{"compound": "I loss from cyclo[C(CH2CH3)(SiI3)CHCHCHCH]* to the surface, giving cyclo[C(CH2CH3)(SiI2)CHCHCHCH]* + I*, on Co/Si-terminated CoSi2(110)", "method": "rev-vdW-DF2", "remark": "further bonds break past the saddle", "transition-state Si–I bond length for the bond being broken [Å]": 2.81, "absolute value of the transition-state imaginary frequency, frozen slab [cm⁻¹]": 57, "net QTAIM charge on the adsorbate in the transition state [e]": -0.12, "ΔZPE‡ (forward) [eV]": -0.03}